Computed values

Q: What does HSE give for the oxygen-titanium pair (OC–TiSi) in 4H-SiC (4H polytype, charge +1, spin 1/2, on the hexagonal site of C and the quasi-cubic site of Si, about Cs symmetry, nucleus: Si with 4 C at 1.83 to 1.91 Å, 3.11 Å from the atom with the most spin, mean of 2 alike) (remark: the isotropic part lacks core polarization)?
A: The ²⁹Si A-tensor principal component of least magnitude is -22.5 MHz, the ²⁹Si principal hyperfine coupling constant (intermediate in magnitude) is -23.0 MHz and the ²⁹Si principal hyperfine coupling constant of largest magnitude is -26.5 MHz.

Q: What does HSE give for the gold-gallium pair (AuSi–GaSi) in c-Si (charge 0, spin 1, about C3v symmetry, nucleus: Si with 4 Si at 2.35 to 2.36 Å, 7.72 Å from the atom with the most spin, mean of 6 alike) (remark: the ground state is unsure; the isotropic part lacks core polarization)?
A: The ²⁹Si A-tensor principal component of least magnitude is -2.01 MHz, the ²⁹Si principal hyperfine coupling constant (intermediate in magnitude) is -2.13 MHz and the ²⁹Si principal hyperfine coupling constant of largest magnitude is -4.93 MHz.